Computed values

Si(100)-(2×1), with one H on each dimer atom, then modified (H replaced by Br: 5.1 per nm²), recoil ejection of SiBr from the surface, kick along the outward normal to the group SiBr as a whole, which has 3 Si-Si bonds to the surface and whose Si lies 2.08 Å below the highest atom, 1.18 nm² cell at 0 K, one trajectory after a recoil of 17.54 eV by r2SCAN molecular dynamics → potential energy change at 76.58 fs 8.44 eV, potential energy change at 89.65 fs 9.00 eV, potential energy change at 102.85 fs 9.09 eV